Computed values

Q: What does transition-state theory on rev-vdW-DF2//r²SCAN+rVV10 give for the reaction OH* + imidazole → N2C3H3* + H2O on a-SiO2 with a surface OH coverage of 4.1 per nm² (1.45 nm² cell, gas at 10 Pa) (remark: this method missed its lab check on sticking probabilities; one patch of a glass that a learned potential made; the adsorbed and transition states count from slightly different forms of the surface; the reference surface relaxed to a lower form; the slab has a lower form)?
A: The Arrhenius activation energy of the reaction from the adsorbed state at 250 °C is 1.95 eV and the log10 of the first-order rate constant for reaction of the adsorbed species, in s⁻¹, at 250 °C is -7.4.

Q: What does r²SCAN give for an O atom (bonded to 1 In, 1 Ga and 1 Zn; 2.66 Å from the defect) at an O vacancy holding one H (charge -1; as H on metal; the missing O was bonded to 2 In and 1 Ga; nearest metals Ga at 1.9 Å, In at 2.0 Å, In at 2.2 Å, Zn at 3.3 Å and Zn at 3.4 Å) in low-density amorphous structure of InGaZnO4 at 4.75 grams per cubic centimetre (remark: not checked against measurements; a learned potential made the glass; the structure isn't a minimum in HSE06; metals trap two of the electrons, and in HSE06 such forms are almost never as stable as charge +1; without the cell's charged background, about 0.2 eV higher per unit of positive charge; with the core hole its sign may differ)?
A: The initial-state O 1s core-level binding energy shift relative to the O average in the defect-free film is -0.41 eV and the initial-state contribution to the O 1s binding energy shift, referenced to the same atom with no defect present is -0.17 eV.